Simulation summary

crystal & system & theory & remark & result \\
\hline
amorphous SiO$_{2}$ after drying, with 1.4 free OH/nm² and exposed, strained Si centers & C atom (bonded to 3 H and C; one of 2 alike) of intact adsorbed AlMe2(OiPr), θ = 0.69 nm⁻² & PBEsol ΔSCF on r2SCAN+rVV10 geometries & its lab check passed, but had no case like this; one small patch, and a learned potential made the glass; the surface is metastable, as it has a lower form; at best metastable, as a reacted form is lower & core-level C 1s binding energy (from the vacuum level of the adsorbate-free surface, calibrated to one measured line) 290.85 eV \\
Ir(111) surface with a 1/4 ML (2×2) oxygen overlayer in fcc hollow sites & C atom (in C10H9Ru; bonded to 2 C and Ru, and to Ir of the surface) of the adsorbed product of the step RuCp2 → C10H9Ru* + H* (RuCp2 dissociates at a C-H bond of a ring), θ = 0.98 nm⁻² & RPBE ΔSCF on r2SCAN+rVV10 geometries & its lab check passed, but had no case like this; the product may have lower forms & core-level C 1s binding energy (from the Fermi level, calibrated to one measured line) 283.69 eV \\
non-crystalline Al$_{2}$O$_{3}$ carrying 7.2 OH per nm² of surface & C atom (bonded to 3 H and C; 0.8 Å above the adsorbate-free surface's top heavy atom) of intact adsorbed acetylacetone (enol), θ = 0.90 nm⁻² & r2SCAN ΔSCF on r2SCAN+rVV10 geometries & one small patch, and a learned potential made the glass; the surface is metastable, as it has a lower form & core-level C 1s binding energy (from the vacuum level of the adsorbate-free surface, calibrated to one measured line) 290.98 eV \\
gaseous 1,2,4-triazole & C atom (bonded to H and 2 N; C-N 1.32 to 1.36 Å), in the isolated-molecule limit & r2SCAN ΔSCF on r2SCAN+rVV10 geometries & - & core-level C 1s binding energy (from the vacuum level, calibrated to one measured line) 292.12 eV; core-level C 1s binding-energy shift (relative to C bonded to 4 H in gaseous CH4) 1.28 eV; initial-state part of the C 1s shift (relative to C bonded to 4 H in gaseous CH4) 2.02 eV; final-state (screening) part of the C 1s shift (relative to C bonded to 4 H in gaseous CH4) -0.74 eV \\
pristine TiN (100) facet & C atom (bonded to H and 2 C; one of 5 alike) of intact adsorbed aniline, θ = 0.86 nm⁻² & PBEsol ΔSCF on r2SCAN+rVV10 geometries & its lab check passed, but had no case like this & core-level C 1s binding energy (from the Fermi level, calibrated to one measured line) 285.17 eV \\
bare Cu(111) & C atom (in C3H7Cl2Si; bonded to 2 H and 2 C) of reacted Si(nPr)Cl3 (split into C3H7Cl2Si (on Cu) and Cl (on Cu)), coverage 1.14 per nm² & RPBE ΔSCF on r2SCAN+rVV10 geometries & its lab check passed, but had no case like this; other products may be lower & core-level C 1s binding energy (from the Fermi level, calibrated to one measured line) 284.36 eV \\
bare Pt(111) slab & C atom (in C8H10O2Ru; bonded to 3 C and Ru; one of 2 alike) of the adsorbed product of the step Ru(dmbd)(CO)3 → Ru(dmbd)(CO)2* + CO* (dmbd = 2,3-dimethylbutadiene), θ = 0.94 nm⁻² & r2SCAN ΔSCF on r2SCAN+rVV10 geometries & its lab check passed, but had no case like this; the program warned about the relaxation's electronic state; the product may have lower forms; a charge-transfer final state, so the main line may lie higher & core-level C 1s binding energy (from the Fermi level, calibrated to one measured line) 284.57 eV \\
pristine GaN (10$\bar{1}$0) facet & C atom (bonded to 2 C and N) of intact adsorbed aniline, θ = 1.01 nm⁻² & HSE06 ΔSCF on r2SCAN+rVV10 geometries & its lab check passed, but had no case like this; less sure, as electrons probably drifted into a level that the hole pulls down & core-level C 1s binding energy (from the vacuum level of the adsorbate-free surface, calibrated to one measured line) 291.52 eV \\
O-precovered Ru(0001) (0.25 ML, hcp sites, 2×2) & C atom (in C8H13Pt; bonded to H, 2 C and Pt; one of 4 alike) of the adsorbed product of the step Pt(MeCp)Me3 → Pt(MeCp)Me2* + Me*, θ = 0.99 nm⁻² & RPBE ΔSCF on r2SCAN+rVV10 geometries & its lab check passed, but had no case like this; the product may have lower forms & core-level C 1s binding energy (from the Fermi level, calibrated to one measured line) 284.43 eV \\
bare MgO(100) & C atom (bonded to O and W, and to O of the surface) of intact adsorbed W(CO)6, coverage 0.71 per nm² & HSE06 ΔSCF on r2SCAN+rVV10 geometries & its lab check passed, but had no case like this; less sure, as electrons probably drifted into a level that the hole pulls down & core-level C 1s binding energy (from the vacuum level of the adsorbate-free surface, calibrated to one measured line) 291.76 eV \\
bare C54-TiSi2(001) & C atom (bonded to 3 H and Al, and to Ti of the surface) of intact adsorbed AlMe2Cl, coverage 0.64 per nm² & RPBE ΔSCF on r2SCAN+rVV10 geometries & its lab check passed, but had no case like this; the thin slab distorts; the surface is metastable, as it has a lower form; at best metastable, as a reacted form is lower & core-level C 1s binding energy (from the Fermi level, calibrated to one measured line) 284.14 eV \\
gaseous bis(cyclopentadienyl)dimethyltitanium (TiCp2Me2) & C atom (bonded to H, 2 C and Ti; one of 10 alike), in the isolated-molecule limit & HSE06 ΔSCF on r2SCAN+rVV10 geometries & - & core-level C 1s binding energy (from the vacuum level, calibrated to one measured line) 290.11 eV; core-level C 1s binding-energy shift (relative to C bonded to 4 H in gaseous CH4) -0.73 eV \\